Formula  Space group  experimental value  Method  Result
La2Ir3AlSi4  P-4m2  -  r²SCAN  spectral reflectance R(λ) at 450 nm 40 %; spectral reflectance R(λ) at 550 nm 45 %; spectral reflectance R(λ) at 633 nm 49 %; spectral reflectance R(λ) at 650 nm 51 %
SrMg14FeO16  Pmmm, no. 47  -  r2SCAN+U shifted to the HSE06 gap  RI (long-wavelength limit) 1.77; ε_inf 3.13; refractive index at a wavelength of 589 nm 1.79; long-wavelength Δn 0.021; birefringence value (Δn) at λ = 589 nm 0.023; Abbe value 46
CoPd4Zn5  P4/mmm, no. 123  -  r²SCAN  Co-3d N(EF) per eV per Co atom 0.54; Pd-4d N(EF) per eV per Pd atom 0.21; Zn-3d N(EF) per eV per Zn atom 0.008
alpha-Ta2C  -  density = 15.1 g/cm³ (298 K)  r²SCAN  modulus of rigidity (G) 149 GPa; Young's modulus 377 GPa; Poisson's ratio ν 0.27; density ρ 15 g/cm3; bulk modulus B 273 GPa; universal anisotropy 0.53
NaCrV2O7  C2, no. 5  -  r2SCAN+U  energy separation to the next valence band of the same spin 0.11 eV
Rb2Zn3AcF12  R-3m, no. 166  -  r²SCAN  formation energy from the elements -3.0 eV/atom
LaAgSn  P-6m2, no. 187  -  r²SCAN  ε2^inter(0.5 eV) 33; ε2^inter(0.75 eV) 22; ε2^inter(1 eV) 13; ε2^inter(1.25 eV) 14; ε2^inter(1.5 eV) 26; ε2^inter(2 eV) 16
C18H15AgN4O4  P-1  -  r2SCAN+rVV10  formation energy from the elements -0.2 eV/atom